First-principles data

Crystal	Symmetry	System	Theory	Remark	Magnetic moment per atom [μB/atom]
ZnPtNiMg	F-43m	on the lattice of MgIrPtZn	SCAN	doubtful: the cells may be in different spin or electronic states, so their differences needn't come from the stated change	0.09
TiAg3	P63/mmc	+2% biaxial strain in the (0001) plane, other dimensions held	r2SCAN	-	0.42
Ni7Ge	Fm-3m	+3.6% biaxial strain in the (001) plane	HSE06	-	0.70
PdCoSi	F-43m	on the lattice of IrPdSi	r2SCAN	-	0.13